DFT results

| formula | method | sheet resistance (Rsh) [Ω/sq] | active surface doping concentration [10¹⁹ cm⁻³] |
|---|---|---|---|
| sample of Si with an initial P concentration of 4×10²⁰ cm⁻³ in the top 40 nm and a background B concentration of 2×10¹⁸ cm⁻³, held at 1200 °C for 0.001 seconds | PBEsol | 129 | 32.5 |